First-principles data

Al$_{2}$O$_{3}$ on InGa$_{3}$Zn$_{2}$O$_{8}$ (both amorphous), Zn atom (bonded to 4 O at 1.92 to 2.06 Å; 1.7 Å into the amorphous InGa3Zn2O8 from the interface) in a stack | HSE06 ΔSCF (remark: atoms' shifts narrowly missed their lab check; one small model of the interface) | Zn 2p binding energy shift relative to the average inside the amorphous InGa$_{3}$Zn$_{2}$O$_{8}$ -0.18 eV
amorphous 2:1:3 indium-gallium-zinc oxide, O atom (bonded to 2 Ga and 1 Zn at 1.82 to 1.98 Å), defect-free, melt-quenched sample 2 | LAK on r2SCAN geometries (remark: such values missed their lab check; a learned potential made the glass) | ¹⁷O quadrupolar coupling constant C_Q 4.06 MHz
gas-phase dissociative ionization e⁻ + BMeBr → BBr + CH3⁺ + 2 e⁻ | CCSD(T)//ωB97X-D3(BJ) (remark: not checked against measurements) | thermodynamic energy threshold E$_{thr}$ at 0 K 12.51 eV
amorphous InGaZnO4, O atom (neighbours Ga at 1.90 Å (which has 4 O), In at 2.13 Å (5 O), In at 2.14 Å (5 O); 2.67 Å from the defect) at an O vacancy (charge 0; the missing O was bonded to 1 In, 1 Ga and 1 Zn; nearest metals In at 1.8 Å, Zn at 1.9 Å, Ga at 2.3 Å, In at 2.9 Å and In at 3.5 Å) | LAK ΔSCF on r2SCAN geometries (remark: not checked against measurements; a learned potential made the glass) | core-electron binding energy shift ΔCEBE of O 1s from the O mean in the defect-free film 0.31 eV
dissociation of CH$_{2}$* into CH* and H* on N-terminated ε-TaN(10$\bar{1}$1) | optB88-vdW//rev-vdW-DF2 (remark: the same calculation in rev-vdW-DF2 missed its lab check) | activation barrier relative to the adsorbed reactant 0.36 eV
VN [P-6m2], neutral V vacancy, removed V referred to the pure element | PBEsol on rescaled r2SCAN geometries (remark: not checked against measurements) | E$_{form}$ 4.8 eV
a 5-atom Ag cluster on Cu(100), lowest heaped or upright form | r2SCAN+rVV10 | closest Ag···Ag contact within the cluster 2.76 Å | shortest adsorbate–Cu(surface) distance 2.54 Å | total Bader charge of the cluster -0.18 e | m$_{s}$ of the cluster (Hirshfeld, net) 0.0 Bohr magnetons | cluster–support adhesion energy, E$_{adh}$ (gas-phase cluster fixed in the adsorbed geometry as reference, positive for binding) 8.29 eV
rearranged form of amorphous SiO2 with free OH, after adsorbing 5.5 HCl per nm², removal of one surface atom as H2O(g), 1.45 nm² cell | r2SCAN+rVV10 (remark: not checked against measurements; a rebuilt layer, which a real surface needn't reach; an upper bound; one patch of a glass that a learned potential made) | energy required for removal at the least strongly held site found, any ligands being taken from the surface 0.68 eV
gaseous MgFCl, name: chlorofluoromagnesium | binary-encounter-Bethe (BEB) theory on Hartree-Fock orbitals with an ωB97M-V threshold (remark: not checked against measurements) | total ionization cross section at an incident electron energy of 100 eV 6.28 Å² | total ionization cross section at an incident electron energy of 200 eV 5.02 Å² | total ionization cross section at an incident electron energy of 500 eV 2.99 Å² | total ionization cross section at an incident electron energy of 1000 eV 1.82 Å²
gas-phase reaction SiH3(iBu) → SiH4 + Me2C=CH2 | PBE0-D3(BJ) (remark: not checked against measurements) | ΔH‡_298K for a single step 280.8 kJ/mol | entropy of activation at 298 K and 1 bar (one step) -24 J/(mol K)
pyrrole adsorbed on TiN(111), with a full layer of NH in the places of the next N, molecularly adsorbed at 1.08 per nm² | r2SCAN+rVV10 (remark: an idealized termination) | surface preparation energy (distortion to the adsorption geometry) 0.07 eV | deformation energy of the adsorbate 0.01 eV | interaction term of the adsorption energy, with adsorbate and surface in their deformed geometries -0.55 eV | dispersion component of the adsorption energy from the nonlocal correlation functional -0.25 eV
the gas-phase reaction Rh(allyl)(CO)3 → Rh(allyl)(CO)2 + CO | ωB97M-V//PBE0-D3(BJ) (remark: not checked against measurements) | bond dissociation enthalpy at 298 K 29.5 kJ/mol | Δ$_{r}$G (298 K, 1 bar) -14 kJ/mol | Δ$_{r}$G (500 K, 1 bar) -45 kJ/mol | Δ$_{r}$G (700 K, 1 bar) -75 kJ/mol
InAs(110) surface without adsorbates, reaction HfCl4 → HfCl3* + Cl* (dissociative adsorption), A = 1.57 nm² per surface cell | transition-state theory on rev-vdW-DF2//r2SCAN+rVV10 (remark: r2SCAN+rVV10 missed its lab check on barriers) | log10 of the reaction rate per free site in s⁻¹ from the gas at 1 Torr and 300 °C 4.3 | log10 of the reaction rate per free site in s⁻¹ from the gas at 1 Torr and 400 °C 3.8 | log10 of the rate constant in s⁻¹ from the adsorbed state at 100 °C 5.8 | log10 of the rate constant in s⁻¹ from the adsorbed state at 200 °C 7.3 | log10 of the rate constant in s⁻¹ from the adsorbed state at 300 °C 8.2 | log10 of the rate constant in s⁻¹ from the adsorbed state at 400 °C 8.9
the gas-phase dissociative ionization e⁻ + MoHCl2 → MoHCl + Cl⁺ + 2 e⁻ | r2SCAN-D4//ωB97X-D3(BJ) (remark: not checked against measurements) | thermodynamic energy threshold E$_{thr}$ at 0 K 17.04 eV
gaseous Al(N(CH3)2)2(EtCp), 10 Pa in N$_{2}$ carrier gas at 100 Pa | unimolecular rate theory on PBE0-D3(BJ) (remark: the same calculation in ωB97M-V missed its lab check on main-group rates) | log10 of the upper-bound overall first-order rate of one-step unimolecular decomposition in s⁻¹ at 100 °C -7.6 | log10 of the upper-bound overall first-order rate of one-step unimolecular decomposition in s⁻¹ at 200 °C -3.2 | log10 of the upper-bound overall first-order rate of one-step unimolecular decomposition in s⁻¹ at 300 °C -0.3 | log10 of the upper-bound overall first-order rate of one-step unimolecular decomposition in s⁻¹ at 400 °C 2.0 | lower bound on the temperature at which the total one-step unimolecular decomposition rate reaches 0.01 s⁻¹ 240 °C
one Mn atom on free-standing graphene with a divacancy whose 4 rim atoms are replaced by O, at the transition state for passing through | r2SCAN+rVV10 | out-of-plane distance from the centre plane of the sheet 0.34 Å | Bader partial charge of manganese 1.38 e | site-projected moment of Mn (Hirshfeld scheme) 3.46 Bohr magnetons | M$_{tot}$ 3 Bohr magnetons | closest Mn–O distance 1.80 Å | closest Mn–C distance 1.92 Å
amorphous Si2N2O, reaction Si-O + HBr → Si-Br + H-O of one molecule with one Si-O bond, at one 1.63 Å bond picked as typical, with the attacked Si bonded to 2 O and 2 N, and the leaving O to 2 Si at an angle of 135° to the bond | PBE0-D3(BJ) on r2SCAN+rVV10 geometries (remark: not checked against measurements; a learned potential made the glass) | relative energy ΔE of the reactant complex (free gas + empty glass = 0) 2.98 eV
AlH(CH$_{3}$)I* → AlH(CH$_{3}$)* + I* on the Al-terminated θ-CuAl$_{2}$(001) surface | r2SCAN+rVV10//rev-vdW-DF2 (remark: the same calculation in rev-vdW-DF2 missed its lab check; an earlier saddle may be higher) | activation barrier relative to the adsorbed reactant 0.27 eV | transition-state energy relative to the gas-phase reactant -1.79 eV
a free-standing (0001) film of 12 cation layers cut from α (corundum, R-3c) Al2O3, indexed on a 4.8 × 4.8 × 13.0 Å cell, bare | one-shot HSE06 on r2SCAN+rVV10 orbitals and geometries (remark: this method missed its lab check; the k-mesh can miss a band edge) | ionisation energy I from bulk E$_{v}$ (mean of top and bottom faces) 7.54 eV
amorphous InGaO_x (In/Ga = 3/1), O atom (bonded to 3 In; to 4 In without the defect; 1.92 Å from the defect) at interstitial H (charge -1; as a hydroxyl; nearest metals In at 2.6 Å, In at 2.6 Å, In at 2.6 Å, In at 2.8 Å and In at 3.1 Å) | r²SCAN (remark: not checked against measurements; a learned potential made the glass; it may ionize in a larger cell; metals trap two of the electrons, and in HSE06 such forms are almost never as stable as charge +1; includes a lasting rearrangement of the glass; without the cell's charged background, about 0.2 eV higher per unit of positive charge; with the core hole its sign may differ) | initial-state O 1s core-level binding energy shift relative to the O average in the defect-free film -0.18 eV | O 1s binding energy shift in the initial-state approximation, relative to the same atom without the defect -0.59 eV
4H-SiC [P63mc], Ir on Si's site, in its lowest form at each charge | r²SCAN (remark: not checked against measurements) | (0/-1) charge transition level above the VBM 2.02 eV | dε(0/-1)/dP, referenced to the VBM 5 meV/GPa | pressure coefficient of E$_{C}$ − ε(0/-1) -3 meV/GPa
Ba$_{3}$Pt$_{4}$Al$_{4}$ [No. 63], r2SCAN-optimized geometry with lattice parameters b < a < c | r²SCAN | product of bulk resistivity and electron mean free path for current along a, with constant mean free path 26.4 ×10⁻¹⁶ Ω m² | product of bulk resistivity and electron mean free path for current along b, with constant mean free path 36.3 ×10⁻¹⁶ Ω m² | ρ₀λ product along c (constant mean free path approximation) 24.2 ×10⁻¹⁶ Ω m² | resistivity scaling figure of merit ρλ (constant-λ approximation, from orientation-averaged σ) 28.1 ×10⁻¹⁶ Ω m²
Si(110) surface with all other surface sites capped by H, reaction GeH3Cl(g) → GeH3* + Cl* (dissociative adsorption) at two bonded surface atoms (bare Si and bare Si), A = 1.25 nm² per surface cell | r2SCAN+rVV10 | transition-state interatomic distance of the Ge–Si bond made in the reaction 3.19 Å | transition-state interatomic distance of the Cl–Si bond made in the reaction 2.30 Å | transition-state interatomic distance of the Ge–Cl bond broken in the reaction 2.36 Å | lower bound on the size of the imaginary frequency along the reaction coordinate at the TS 127 1/cm
amorphous TiO2 with 4.1 OH per nm², reaction [C2H3O2]* + Ru(tmm)(CO)3 → [C2H3O2]Ru(tmm)(CO)2* + CO (Ru(tmm)(CO)3 = tricarbonyl(trimethylenemethane)ruthenium) at a full inhibitor layer of acetic acid (bound by AcOH + OH* → C2H3O2* + H2O; 4.1 per nm²), less one molecule per cell,, 1.46 nm² cell, gas at 10 Pa | transition-state theory on rev-vdW-DF2//r2SCAN+rVV10 (remark: not checked against measurements; an unconfirmed saddle; one patch of a glass that a learned potential made; with estimated vibrations) | log10 of the surface reaction rate constant relative to the adsorbed state, k in s⁻¹, T = 250 °C -6.4
O$_{3}$ adsorbed at the bare (001) face of monoclinic HfO$_{2}$, coverage 0.95 per nm², reacted: split into O2 (on Hf) and O (on Hf and O), 1 O-O bond opened | rev-vdW-DF2//r2SCAN+rVV10 (remark: the surface is metastable, as it has a lower form; other products may be lower) | reactive adsorption energy E$_{ads}$ vs. gas-phase adsorbate (more negative = stronger binding) -1.61 eV
SiHF3 adsorbed on Mo/Si-terminated tetragonal MoSi2(110) | optB88-vdW//rev-vdW-DF2 (remark: the same calculation in rev-vdW-DF2 missed its lab check on binding energies) | harmonic Gibbs free energy of adsorption at 10 Pa and 200 °C 0.11 eV | harmonic Gibbs free energy of adsorption at 10 Pa and 300 °C 0.35 eV | harmonic Gibbs free energy of adsorption at 10 Pa and 400 °C 0.58 eV
gas-phase reaction RuF6 + NH3 → RuF5(NH2) + HF | transition-state theory on ωB97M-V//PBE0-D3(BJ) (remark: not checked against measurements; the functionals disagree widely; spin-contaminated; the reactants first form a complex; the barrier from the reactants' complex may be much higher) | log10 of the pseudo-first-order rate coefficient (s⁻¹) at 400 °C under 100 Pa of the co-reactant 6.6
uncovered (110) face of tungsten, surface W atom (bonded to H and 10 W; level with the adsorbate-free surface's top heavy atom; one of 2 alike) beside reacted Mo(NMe2)4 (split into C8H22MoN4 (on W) and 2 × H (on W)), adsorption density 0.88 nm⁻² | r2SCAN on r2SCAN+rVV10 geometries (remark: other products may be lower) | Bader charge on W in the ground state 0.13 e | W Bader charge (core-hole state, incl. hole charge) -0.46 e
one Mo atom on suspended single-layer 1H-WSe$_{2}$ with a vacancy cluster of one W plus three nearest-neighbour Se atoms, cut from the top face | r2SCAN+rVV10 (remark: this method missed its lab check) | binding strength at the deepest site, measured from the isolated atom (positive if bound) 6.72 eV | transition-state energy relative to the isolated atom, for passage through the sheet -5.42 eV | lowest-energy-site energy with respect to bulk molybdenum -0.73 eV | E$_{f}$ of the penetration transition state (μ_Mo = bulk Mo) 0.57 eV | ΔE$_{min}$ (ref. adatom on pristine sheet) -6.00 eV | E$_{TS}$ for penetration vs. adatom on the pristine sheet -4.70 eV
AlHMe2 adsorbed on bare CoSi2(111), ending in a Si-Co-Si trilayer, molecularly adsorbed at 0.91 per nm² | r2SCAN+rVV10 (remark: at best metastable, as a reacted form is lower in r2SCAN+rVV10) | Bader charge on the adsorbate (net, positive for electron loss) -0.03 e | adsorbate-induced work-function shift, Δφ 0.09 eV
H_i near the a-SiO$_{2}$/a-InGaZnO$_{4}$ interface, depth of 1.0 Å in amorphous InGaZnO$_{4}$ from interface 1, 1 O neighbor(s) in charge state +1, 2 Ga neighbor(s) in charge state -1 | TASK (remark: one site in one model; one charge is only metastable; the glass itself may hold the carrier; the same calculation in HSE06 missed its lab check) | (+1/-1) charge transition level above the VBM of amorphous InGaZnO$_{4}$ 2.76 eV
amorphous GaZnO_x (Ga/Zn = 1/5), O atom (neighbours Ga at 1.87 Å (which has 4 O), Zn at 1.90 Å (3 O), Zn at 2.01 Å (5 O), Zn at 2.20 Å (5 O); 3.04 Å from the defect) at an O vacancy (charge +1; the missing O was bonded to 4 Zn; nearest metals Zn at 1.8 Å, Zn at 1.9 Å, Zn at 2.0 Å, Zn at 2.4 Å and Zn at 3.1 Å) | HSE06 on r2SCAN geometries (remark: not checked against measurements; a learned potential made the glass; this form is never the stable one in HSE06) | ¹⁷O a$_{iso}$ -34.7 MHz | principal value of A(¹⁷O) with the smallest magnitude -24.8 MHz | principal ¹⁷O hyperfine coupling constant of intermediate magnitude -25.2 MHz | ¹⁷O hyperfine coupling A$_{zz}$ (largest-magnitude principal value) -54.2 MHz